First-principles data

We ran DFT-r2SCAN on H_{i} in TaC in Fm-3m (H at its preferred site, with 1 C in its coordination shell) and found that its vibrational energy ħω of H in the fixed host (lowest of three modes) is 141 meV, its vibrational energy ħω of H in the fixed host (middle of three modes) is 141 meV and its vibrational energy ħω of H in the fixed host (highest of three modes) is 300 meV.